Simulation summary

compound & symmetry & method & formation energy from the elements [eV per atom] \\
\hline
B6Ba3Ca5N12Na2 & R-3m & HSE & -1.05 \\
Ho7Pt3 & P63mc & r²SCAN & -0.94 \\
CdCeF6 & R-3 & r²SCAN & -3.37 \\
CsKIn2Sb2Te2 & P-1 & r2SCAN+rVV10 & -0.66 \\